DFT results

near-interface Ga dangling bond with three N back-bonds at Si3N4 on both polar faces of Al0.25Ga0.75N, 0.6 Å into the Al0.25Ga0.75N from interface 1, the metal face, (0001), of Al0.25Ga0.75N against Si3N4, total charge 0, reaction: Ga-H + HF → Ga-F + H2
functional: r2SCAN+rVV10
remark: one path at one site in one model; the bonds that change differ from those named; the start was held apart, and is no minimum; not checked against measurements
initial-state energy relative to the isolated neutral passivated site and gas-phase HF: 1.67 eV

trivalent silicon defect bonded to three oxygen atoms near the SiO2/Si(001) interface in model 2, 2.6 Å into the amorphous SiO2 from interface 1, total charge 0, reaction: Si-H + HF → Si-F + H2
functional: HISS
remark: one path at one site in one model; not checked against measurements
initial-state energy relative to the isolated neutral passivated site and gas-phase HF: -0.16 eV
transition-state energy relative to the isolated neutral passivated site and gas-phase HF: 1.56 eV
ΔE of the final state (reference: passivated site alone at q = 0 and free HF): -1.34 eV
reaction energy at infinite separation of reactants and products: -1.38 eV